DFT results

Na2Lu(CO3)2F (space group C2/c) by hybrid DFT (HSE06) -> calculated VBM–CBM gap 6.8 eV
molybdenum tetrafluoride (space group P4$_2$/mnm, #136) by hybrid DFT (HSE06) -> calculated VBM–CBM gap 2.7 eV